DFT results

With LAK on r2SCAN geometries, we obtain for an H atom (neighbours Ga at 1.61 Å (which has 2 O), Zn at 1.69 Å (3 O); nearest O at 2.41 and 2.44 Å) at an O vacancy with one H 2.2 Å away (charge -1; as H on metal; the missing O was bonded to 2 Ga and 1 Zn; the metals nearest to the vacant site are Ga at 1.2 Å, Zn at 1.9 Å, Ga at 2.4 Å, Ga at 2.7 Å and Zn at 3.1 Å) in amorphous Ga-Zn oxide (Ga:Zn = 2:1) (remark: such values missed their lab check, which had only other elements; a learned potential made the glass; metals trap two of the electrons) an electric quadrupole coupling constant C_Q of the ²H nucleus of 0.093 MHz and a ηQ of 0.31.

Calculations on an H atom (neighbours Zn at 1.85 Å (which has 4 O), Ga at 1.87 Å (4 O), In at 1.97 Å (4 O); nearest O at 2.46 and 2.58 Å) at an O vacancy holding two H (charge 0; as two H on metals; the missing O was bonded to 1 In, 2 Ga and 1 Zn; nearest metals Ga at 1.7 Å, Zn at 1.8 Å, In at 2.2 Å, Ga at 3.1 Å and In at 3.7 Å) in amorphous In-Ga-Zn oxide (In:Ga:Zn = 2:1:1) with r2SCAN meta-GGA (remark: such values missed their lab check, which had only other elements; a learned potential made the glass) yield an electric quadrupole coupling constant C_Q of the ²H nucleus of -0.032 MHz and a ηQ of 0.67.

With r2SCAN meta-GGA, we obtain for an H atom (neighbours Zn at 1.62 Å (which has 3 O), Zn at 1.72 Å (3 O); nearest O at 2.60 and 2.77 Å) at an O vacancy holding one H (charge +1; as H on metal; the missing O was bonded to 2 In and 2 Zn; nearest metals Zn at 1.8 Å, Zn at 2.0 Å, In at 2.1 Å, In at 3.0 Å and In at 3.7 Å) in amorphous ternary oxide containing indium and zinc in a mole ratio of 2 to 1 (remark: such values missed their lab check, which had only other elements; a learned potential made the glass; includes a lasting rearrangement of the glass) an electric quadrupole coupling constant C_Q of the ²H nucleus of 0.054 MHz and a ηQ of 0.58.

With HSE06 on r2SCAN geometries, we obtain for an H atom (neighbours Ga at 1.67 Å (which has 4 O), In at 2.22 Å (4 O); nearest O at 2.52 and 2.56 Å) at an O vacancy holding two H (charge +2; as one H on metal and a hydroxyl; the missing O was bonded to 2 In and 2 Ga; nearest metals Ga at 2.0 Å, In at 2.3 Å, Ga at 2.3 Å, In at 3.0 Å and In at 3.3 Å) in amorphous ternary oxide containing indium and gallium in a mole ratio of 1 to 1 (remark: such values missed their lab check, which had only other elements; a learned potential made the glass) an electric quadrupole coupling constant C_Q of the ²H nucleus of 0.063 MHz and a ηQ of 0.08.

Calculations on an H atom (of a hydroxyl; nearest O at 0.978 and 2.13 Å; its O has In at 2.05 Å (which has 4 O), In at 2.18 Å (6 O)) at interstitial H (charge -1; as a hydroxyl; nearest metals In at 2.7 Å, In at 2.7 Å, In at 2.9 Å, In at 3.3 Å and In at 3.3 Å) in amorphous ternary oxide containing indium and zinc in a mole ratio of 5 to 1 with HSE06 on r2SCAN geometries (remark: such values missed their lab check, which had only other elements; a learned potential made the glass; metals trap two of the electrons, and in HSE06 such forms are almost never as stable as charge +1; includes a lasting rearrangement of the glass) yield an electric quadrupole coupling constant C_Q of the ²H nucleus of 0.261 MHz and a ηQ of 0.07.

Calculations on an H atom (neighbours Ga at 1.61 Å (which has 4 O), In at 2.14 Å (4 O); nearest O at 2.45 and 2.47 Å) at an O vacancy holding one H (charge -1; as H on metal; the missing O was bonded to 1 In, 2 Ga and 1 Zn; nearest metals In at 1.6 Å, Ga at 2.0 Å, Ga at 2.1 Å, Zn at 2.7 Å and Ga at 3.5 Å) in a-InGaZnO (In:Ga:Zn = 2:3:1) with r2SCAN meta-GGA (remark: such values missed their lab check, which had only other elements; a learned potential made the glass; it may ionize in a larger cell; metals trap two of the electrons, and in HSE06 such forms are almost never as stable as charge +1) yield an electric quadrupole coupling constant C_Q of the ²H nucleus of 0.071 MHz and a ηQ of 0.09.

With LAK on r2SCAN geometries, we obtain for an H atom (of a hydroxyl; nearest O at 1.003 and 1.65 Å; its O has Zn at 2.02 Å (which has 4 O), In at 2.15 Å (6 O), In at 2.26 Å (6 O)) at interstitial H (charge +1; as a hydroxyl; nearest metals Zn at 2.2 Å, Zn at 2.5 Å, In at 2.6 Å, In at 2.6 Å and In at 2.8 Å) in amorphous ternary oxide containing indium and zinc in a mole ratio of 1 to 2 (remark: such values missed their lab check, which had only other elements; a learned potential made the glass) an electric quadrupole coupling constant C_Q of the ²H nucleus of 0.182 MHz and a ηQ of 0.07.

Calculations on an H atom (neighbours Ga at 1.64 Å (which has 4 O), In at 1.96 Å (4 O); nearest O at 2.54 and 2.55 Å) at an O vacancy holding one H (charge +1; as H on metal; the missing O was bonded to 1 In and 2 Ga; nearest metals Ga at 1.9 Å, In at 2.2 Å, Ga at 2.3 Å, Ga at 3.1 Å and Ga at 3.7 Å) in amorphous ternary oxide containing indium and gallium in a mole ratio of 1 to 2 with LAK on r2SCAN geometries (remark: such values missed their lab check, which had only other elements; a learned potential made the glass) yield an electric quadrupole coupling constant C_Q of the ²H nucleus of 0.095 MHz and a ηQ of 0.02.

With HSE06 on r2SCAN geometries, we obtain for an H atom (neighbours Ga at 1.67 Å (which has 4 O), Ga at 1.85 Å (4 O); nearest O at 2.60 and 2.62 Å; H at 2.13 Å) at an O vacancy holding two H (charge 0; as two H on metals; the missing O was bonded to 3 Ga; nearest metals Ga at 1.9 Å, Ga at 1.9 Å, Ga at 2.1 Å, Ga at 3.1 Å and Ga at 3.6 Å) in amorphous ternary oxide containing indium and gallium in a mole ratio of 1 to 5 (remark: such values missed their lab check, which had only other elements; a learned potential made the glass) an electric quadrupole coupling constant C_Q of the ²H nucleus of 0.070 MHz and a ηQ of 0.27.

With HSE06 on r2SCAN geometries, we obtain for an H atom (of a hydroxyl; nearest O at 0.970 and 2.24 Å; its O has Zn at 2.00 Å (which has 4 O), Ga at 2.14 Å (5 O), In at 2.46 Å (6 O)) at interstitial H (charge -1; as a hydroxyl; nearest metals Zn at 2.7 Å, Ga at 2.7 Å, Ga at 2.9 Å, In at 2.9 Å and Ga at 3.2 Å) in a-InGaZnO (In:Ga:Zn = 1:3:2) (remark: such values missed their lab check, which had only other elements; a learned potential made the glass; metals trap two of the electrons, and in HSE06 such forms are almost never as stable as charge +1) an electric quadrupole coupling constant C_Q of the ²H nucleus of 0.287 MHz and a ηQ of 0.02.

Calculations on an H atom (neighbours Ga at 1.66 Å (which has 4 O), Zn at 1.83 Å (3 O), In at 2.30 Å (5 O); nearest O at 2.43 and 2.46 Å) at an O vacancy holding one H (charge -1; as H on metal; the missing O was bonded to 2 In, 1 Ga and 1 Zn; nearest metals Zn at 1.8 Å, Ga at 2.0 Å, In at 2.2 Å, In at 2.6 Å and In at 3.3 Å) in a-InGaZnO (In:Ga:Zn = 3:2:1) with r2SCAN meta-GGA (remark: such values missed their lab check, which had only other elements; a learned potential made the glass; it may ionize in a larger cell; metals trap two of the electrons, and in HSE06 such forms are almost never as stable as charge +1; includes a lasting rearrangement of the glass) yield an electric quadrupole coupling constant C_Q of the ²H nucleus of 0.066 MHz and a ηQ of 0.45.

Calculations on an H atom (of a hydroxyl; nearest O at 0.978 and 2.03 Å; its O has Zn at 1.98 Å (which has 4 O), In at 2.31 Å (5 O), In at 2.49 Å (5 O)) at interstitial H (charge -1; as a hydroxyl; nearest metals Zn at 2.4 Å, In at 2.5 Å, Zn at 2.7 Å, In at 2.9 Å and In at 3.0 Å) in a-InGaZnO (In:Ga:Zn = 2:1:2) with r2SCAN meta-GGA (remark: such values missed their lab check, which had only other elements; a learned potential made the glass; it may ionize in a larger cell; metals trap two of the electrons, and in HSE06 such forms are almost never as stable as charge +1) yield an electric quadrupole coupling constant C_Q of the ²H nucleus of 0.264 MHz and a ηQ of 0.01.